When NiCuAu in Cmcm is calculated with DFT (r2SCAN), the plasma frequency is 5.48 eV, the rms Fermi velocity is 5.15 ×10⁵ m/s, the resistivity times mean free path is 9.56 ×10⁻¹⁶ Ω m², the lowest plasma frequency is 5.43 eV, the highest plasma frequency is 5.57 eV and the resistivity times mean free path along best axis is 9.40 ×10⁻¹⁶ Ω m².